DFT results

## sulvanite VCu3S4, temperature: 300, doping: 20
r2SCAN's bands with HSE06's correction to the gap (without spin-orbit coupling) results
calculated bandgap used in the calculation (negative if the bands overlap): 2.03 eV